Computed values

With r2SCAN with HSE06 band edges, we obtain for the Mo_In defect in In6MoO12 in R-3 (in the growth that favours it most) a defect formation energy at mid-gap of -2.97 eV.
Calculations on the Sn_In defect in In2AlAs3 in I-4m2 (in the growth that favours it most) with r2SCAN+rVV10 with HSE06 band edges yield a defect formation energy at mid-gap of 0.00 eV.